Calculated properties

1. CuAgCdGeS2Se2 [C2]: HSE06 excess enthalpy over a mechanical mixture of Fmm2 Cu2CdGeS2Se2 and Fmm2 Ag2CdGeS2Se2 3.206 meV atom⁻¹